Computed values

r2SCAN predicts that tetragonal Sc₅Co₄Sn in P4/mmm, No. 123 has a calculated Eg^SOC of 0.00 eV.
r2SCAN gives monoclinic Sc₂Ta₃Ge₄ in P2₁/c, No. 14 a mean Bader basin volume V_Bader of Sc of 11.4 Å³, a mean Bader basin volume V_Bader of Ta of 16.6 Å³ and a mean Bader basin volume V_Bader of Ge of 21.1 Å³.
r2SCAN gives tetragonal LaZrIn₆ in P4/mmm, No. 123 a principal component of the electric field gradient at the lanthanum site of 4.56 ×10²¹ V/m², an asymmetry parameter of the electric field gradient at La of 0.00, a La quadrupolar coupling constant CQ (absolute value) of 22.7 MHz, a La NQR frequency ν_NQR (highest line) of 4.87 MHz, a principal component of the electric field gradient at the zirconium site of -4.10 ×10²¹ V/m² and an asymmetry parameter of the electric field gradient at Zr of 0.00.
r2SCAN gives tetragonal MgV₂Ni₉ in P4/mmm, No. 123 an average QTAIM charge of Mg of 1.59 e, an average QTAIM charge of V of 1.16 e and an average QTAIM charge of Ni of -0.43 e.
r2SCAN+rVV10 predicts that triclinic C₈H₉NOS in P1̄, No. 2 has a second-order elastic constant C44 of 10.3 GPa, a second-order elastic constant C55 of 7.9 GPa, a second-order elastic constant C66 of 7.7 GPa, a second-order elastic constant C14 of -2.0 GPa, a second-order elastic constant C15 of 0.0 GPa and a second-order elastic constant C16 of 2.4 GPa.
r2SCAN predicts that orthorhombic Ca₂Au₄Al₃ in Cmce, No. 64 has a (ρλ)_max (worst transport axis) of 21.2 ×10⁻¹⁶ Ω m².
r2SCAN gives tetragonal SrAg₂GaAl in P4/nmm, No. 129 a Drude plasma energy ħΩ_p of 5.54 eV, a root-mean-square Fermi velocity of 7.62 ×10⁵ m/s, a ρ0 × λ of 12.7 ×10⁻¹⁶ Ω m², a smallest principal plasma frequency of 4.36 eV, a maximum plasma frequency of 6.04 eV and a ρλ product along the best axis of 10.4 ×10⁻¹⁶ Ω m².
r2SCAN with spin–orbit coupling gives cubic Fr₂KTlBr₆ in Fm3̄m, No. 225 a hole-band spin splitting of 0.00 meV, a spin-splitting parameter α of the valence band of 0.00 eV Å, a CB spin splitting of 0.00 meV and a conduction-band spin-splitting constant α of 0.00 eV Å.
r2SCAN predicts that monoclinic Ba₇Pt₅ in C2/m, No. 12 has an average QTAIM charge of Ba of 1.15 e and an average QTAIM charge of Pt of -1.62 e.
r2SCAN gives Ca2InRuO6 in P21/c a Weiss constant θ of -71 K.
HSE06 predicts that chalcopyrite BeSiAs2 in I-42d has a calculated VBM–CBM gap of 1.66 eV.
r2SCAN+rVV10 predicts that zinc-blende InBi has an Im ε_inter at ħω = 3 eV of 13 and an Im ε_inter at ħω = 5 eV of 8.2.
r2SCAN predicts that monoclinic Ba₂PbWO₆ in C2/m, No. 12 has a hole eff. mass (6° from c) of 0.43 m_e, a hole effective mass at 6° from the a* axis of 0.48 m_e and a hole effective mass along the b axis of 0.58 m_e.
r2SCAN predicts that orthorhombic MgAu₄ in Imma, No. 74 has an intensity reflection coefficient at 450 nm of 59 %, an intensity reflection coefficient at 550 nm of 63 %, an intensity reflection coefficient at 633 nm of 80 % and an intensity reflection coefficient at 650 nm of 82 %.
r2SCAN+U predicts that CsMo(SO4)2 in P-3 has a bulk modulus divided by modulus of rigidity of 1.45, a longitudinal speed of sound of 3.78 km s⁻¹, a S-wave velocity VS of 2.27 km s⁻¹, an average sound velocity of 2.51 km s⁻¹, a θD of 297 K and a minimum lattice thermal conductivity κ_min of 0.73 W/(m·K).
r2SCAN+U+rVV10 gives C10H28Co2N2O18 in P-1 a calculated Eg^dir of 3.85 eV.
r2SCAN+rVV10 predicts that the 119Sn Mössbauer spectrum of monoclinic Sn₅Ge₃Br₁₆ in Cm, No. 8 has an average isomer shift relative to CaSnO₃ or SnO₂ of 4.11 mm/s.
r2SCAN+rVV10 gives trigonal Ac₂SiBr₂ in P3̄m1, No. 164 an electron density-of-states effective mass of 1.1 m_e, a CB effective density of states at 300 K of 2.7e+19 cm⁻³, an energy difference between the first and second conduction bands of 2.30 eV, a hole effective mass of 1.1 m_e, a hole density-of-states effective mass of 7.1 m_e and a hole effective density of states (Nv) at 300 K of 4.8e+20 cm⁻³.
r2SCAN predicts that orthorhombic Ca₄InSnN₂ in Amm2, No. 38 has a mean Bader basin volume V_Bader of Ca of 14.3 Å³, a mean Bader basin volume V_Bader of In of 35.8 Å³, a mean Bader basin volume V_Bader of Sn of 39.8 Å³ and a mean Bader basin volume V_Bader of N of 20.5 Å³.
r2SCAN+U predicts that orthorhombic Na₄Mn₂O₅ in Fddd, No. 70 has a bulk modulus K of 88 GPa.
r2SCAN predicts that kolbeckite (ScPO₄·2H₂O) has a shear modulus G of 30.3 GPa, an E-modulus of 77.5 GPa, a Poisson's ratio σ of 0.28, a volumetric mass density of 2.35 g/cc, a modulus of hydrostatic compression of 57.5 GPa and a universal anisotropy index (5G_V/GR + KV/KR − 6) of 1.1. Measurements on it find a density of 2.39 g/cm³ (kolbeckite).
r2SCAN+rVV10 gives monoclinic CoAuTe₄ in C2/m, No. 12 a Co 3d partial density of states at the Fermi level per eV per Co atom of 0.39, an Au 5d partial density of states at the Fermi level per eV per Au atom of 0.11, a Te 5s partial density of states at the Fermi level per eV per Te atom of 0.019 and a Te 5p partial density of states at the Fermi level per eV per Te atom of 0.35.
r2SCAN gives monoclinic Na₃Er₂PuS₆ in C2/m, No. 12 a V/N of 22.7 Å3/atom.
r2SCAN gives tetragonal LaNiPdSnSb in P4/nmm, No. 129 a 5d orbital population per La atom (occupied states) of 2.2, an occupied La 5d band centre relative to EF of -2.48 eV, a 4f orbital population per La atom (occupied states) of 0.2, an occupied La 4f band centre relative to EF of -1.76 eV, a 3d orbital population per Ni atom (occupied states) of 8.9 and an occupied Ni 3d band centre relative to EF of -1.98 eV.